With r2SCAN ΔSCF on r2SCAN+rVV10 geometries, we obtain for a surface Cu atom (bonded to 9 Cu, and to As of the adsorbate; 0.1 Å above the adsorbate-free surface's top heavy atom) beside intact adsorbed AsH2(tBu) on clean Cu(111) (areal coverage of 1.14 per square nanometer) (remark: its lab check passed, but had no case like this) a Cu 2p3/2 core-level binding energy relative to EF (calibrated against one experimental peak) of 933.02 eV, a Cu 2p3/2 relative binding energy (substrate line set to zero) of 0.22 eV, a Cu 2p3/2 core-level shift excluding final-state screening, relative to the same line of the substrate of 0.33 eV and a final-state (screening) contribution to the Cu 2p3/2 binding energy shift from the substrate line of -0.11 eV.